Simulation summary

Ce:MgZnO2 (Pmc2₁) at [Ce] = 6.6×10²⁰ cm⁻³, i.e. 3.12% of the Mg sites (chemically ordered alloy, periodic neutral impurities, r2SCAN lattice of the undoped host, spin-orbit coupling neglected) was studied in TASK on r2SCAN geometries (remark: the same calculation in HSE06 missed its lab check), where its calculated Δ(EC − EV) on doping for the host-like band edges equals -0.055 eV.

Within ωB97X-D3(BJ), the reactant complex of the gas-phase abstraction Rh(C2H4)2(acac) + Br → Rh(CH3C(O)CHC(CH2)O)(C2H4)2 + HBr (doublet; acac: acetylacetonate) is found to have a C-H bond length (bond that breaks during the reaction) of 1.10 Å, a MBO of the C–H bond that breaks in the reaction of 0.95, a Br-H bond distance (bond that forms during the reaction) of 4.37 Å and a Br–H Mayer BO (bond made in the reaction) of 0.00.

Within r2SCAN molecular dynamics, the recoil ejection of HfS from the surface of reconstructed bare m-HfO2 (001) doped with S on O sites (11.4 nm⁻²) (19.54 eV recoil along the outward surface normal applied to HfS as a unit, bridging ligands included, 2 Hf-O, 4 Hf-S and 2 S-Hf surface bonds, Hf 1.36 Å beneath the topmost atom, 1.06 nm² supercell, T = 0 K, single MD trajectory) is found to have a force on HfS at 13.79 fs (positive back toward the surface) of 5.17 eV/Å, a force on HfS at 25.1 fs (positive back toward the surface) of 4.62 eV/Å, a force on HfS at 39.41 fs (positive back toward the surface) of 3.25 eV/Å, a force on HfS at 54.77 fs (positive back toward the surface) of 2.81 eV/Å, a force on HfS at 70.55 fs (positive back toward the surface) of 2.95 eV/Å and a force on HfS at 86.11 fs (positive back toward the surface) of 3.23 eV/Å.

An added F atom (bonded to 1 Si at 1.59 Å; 0.7 Å into the amorphous SiO2 from the Si/SiO2 interface at the channel's lower face) at a Si dangling bond (backed by two Si and one O) with added F (charge 0; at the Si/SiO2 interface at the channel's lower face) in a stack of HfO2/SiO2/Si(001) stack (model 2) was studied in HSE (remark: one small model of the interface), where its net charge on F from ground-state IAO population analysis equals -0.53 e.